Simulation summary

TiSn$_{2}$O$_{6}$ (P-31m, #162) was studied in LDA+U (remark: without LO-TO splitting), where its highest Γ-point phonon frequency equals 709 1/cm. Within r²SCAN, CaGeF$_{6}$ (R-3, #148) is found to have a low-frequency dielectric constant of 5. Within rVV10, TiSTe (P-6m2, #187) (under 3 GPa pressure) is found to have a DOS near E$_{F}$ (about ±0.2 eV) of 0.829 states/eV per atom, an electron spin polarization in an energy window around E$_{F}$ of 24.34 % and a max. atomic spin moment m$_{s}$ of 0.176 μB. Within HSE12s+SOC, ZrTaSnTe$_{6}$ (P3m1, #156) is found to have a calculated bandgap of 0.0 eV. Within r2SCAN+D3(BJ), Hf$_{2}$Pt$_{3}$Al (R-3m, #166) is found to have a heat of formation of -1.0 eV per atom. In$_{5}$As$_{3}$SO$_{2}$ (Pmm2, #25) (+0.8% axial strain in the [100] direction) was studied in PET-OMat-S (machine-learned potential) (remark: without LO-TO splitting), where its highest Γ-point phonon frequency equals 469 1/cm. Cu$_{2}$CdGeTe$_{2}$Se$_{2}$ (C2, #5) was studied in AM05 (remark: doubtful: it includes the strain energy of another functional's geometry), where its heat of formation equals -0.2 eV per atom. Within PET-MAD-S 1.6 (machine-learned potential), Y$_{3}$Cu$_{2}$Ag (P4/mmm, #123) is found to have a modulus of rigidity (Hill average) of 30.78 GPa, an isotropic Young's modulus in the Voigt–Reuss–Hill (VRH) scheme of 80.41 GPa, an elastic stiffness constant C$_{11}$ of 109.1 GPa, an elastic stiffness constant C$_{12}$ of 48.01 GPa, an elastic stiffness constant C$_{13}$ of 49.96 GPa and an elastic stiffness constant C$_{33}$ of 107.9 GPa. Ba$_{2}$Ca$_{2}$ZnCdS$_{6}$ (Amm2, #38) was studied in PBEsol, where its cell volume per atom equals 24 Å^3/atom. Pb$_{4}$S$_{2}$SeTe (P4mm, #99) was studied in rev-vdW-DF2, where its cell volume per atom equals 31 Å^3/atom. CoZnSb (F-43m) was studied in MS1, where its DOS near E$_{F}$ (about ±0.2 eV) equals 0.660 states/eV per atom and its average v$_{F}$ equals 5.966 10⁵ m/s. Within WC, GaInSSe (R3m) (remark: doubtful: it includes the strain energy of another functional's geometry) is found to have a heat of formation of -0.4 eV per atom. V$_{3}$Cr$_{2}$W$_{7}$ (Immm, #71) was studied in r²SCAN, where its lattice parameter a equals 4.341 Å, its length of lattice vector b equals 6.138 Å, its c lattice constant equals 13.00 Å, its ρ equals 14.80 g/cc, its mean distance to the closest neighbouring atom equals 2.627 Å and its shortest Cr–neighbor distance in the first coordination shell equals 2.636 Å. Mg$_{2}$Hg$_{3}$Zn$_{3}$Te$_{8}$ (P3m1, #156) was studied in LDA (remark: doubtful: it includes the strain energy of another functional's geometry), where its heat of formation equals -0.4 eV per atom. Within r²SCAN, InGaAsBi (P3m1, #156) (at the lattice parameters of InGaPBi) is found to have a calculated bandgap of 0.0 eV. FeGa2S4 (P-42m) was studied in PBEsol+DMFT (remark: not the ground state), where its calculated bandgap equals 1.1 eV.